- ZrTa$_2$C [Cmmm], metal: Li, role: anode: r2SCAN lithium storage capacity with a lower cutoff voltage of 0.05 V 0 mAh/g